Simulation summary

DFT-PBEsol run on YAuZn (Pnma) finished: heat of formation = -0.7 eV per atom
DFT-HSE06 run on InB4AsPSb3 (P1) (remark: doubtful: it includes the strain energy of another functional's geometry) finished: heat of formation = 0.3 eV per atom
DFT-r2SCAN run on MgHg3Se3Te (Pmm2) finished: heat of formation = -0.3 eV per atom
DFT-HSE06 run on PbGeSi (P-3m1) finished: heat of formation = 0.2 eV per atom
r2SCAN+SOC run on Pd5Zn4Al (P4/mmm) finished: heat of formation = -0.7 eV per atom
DFT-PBEsol run on Rb2HgSnSe4 (I-42m) finished: heat of formation = -0.7 eV per atom
BLYP run on CaLaBiZrO6 (R3) finished: heat of formation = -2.9 eV per atom
DFT-r2SCAN run on BaPdBiO6 (P312) finished: heat of formation = -1.2 eV per atom
DFT-r2SCAN run on TiAl5TaCr2 (Cm) finished: heat of formation = -0.1 eV per atom
DFT-HSE06 run on Hf3ZrS5Te3 (P3m1) (remark: doubtful: it includes the strain energy of another functional's geometry) finished: heat of formation = -1.4 eV per atom
r2SCAN+D3(BJ) run on MgZnO2 (R-3m) (remark: doubtful: it includes the strain energy of another functional's geometry) finished: heat of formation = -2.3 eV per atom
rMS-RPBEl run on Hg2Li2SrP2 (R-3m) finished: heat of formation = -0.4 eV per atom
DFT-PBEsol run on Sr2PtCoSi2 (P-4m2) finished: heat of formation = -0.6 eV per atom
DFT-PBEsol run on CoTaNbSb3 (I212121) finished: heat of formation = -0.1 eV per atom
r2SCAN+rVV10 run on TaSn2S4Se2 (C2/m) (remark: doubtful: it includes the strain energy of another functional's geometry) finished: heat of formation = -0.7 eV per atom
DFT-r2SCAN run on Ni2PtAl3 (Cmmm) finished: heat of formation = -0.8 eV per atom
DFT (LDA) run on CS2 (carbon disulfide) (Cmce) finished: heat of formation = 0.3 eV per atom
SCAN run on Mn2W7 (P-3m1) (remark: doubtful: it includes the strain energy of another functional's geometry) finished: heat of formation = 0.2 eV per atom
RPA@r2SCAN run on B5N3As2 (Cm) finished: heat of formation = -0.2 eV per atom
GAM run on Mg3Y3RhCuZn (P-62c) (remark: doubtful: it includes the strain energy of another functional's geometry) finished: heat of formation = -0.2 eV per atom
DFT-r2SCAN run on MnCo3Te2Se2 (Cmm2) (remark: doubtful) finished: heat of formation = -0.2 eV per atom
DFT-PBEsol run on BaAgNaSe2 (Cmme) finished: heat of formation = -1.0 eV per atom
DFT-r2SCAN run on Sn3Zn3Se4Te2 (P3m1) finished: heat of formation = -0.4 eV per atom
RPA@r2SCAN run on Sc2Ag (I4/mmm) finished: heat of formation = -0.1 eV per atom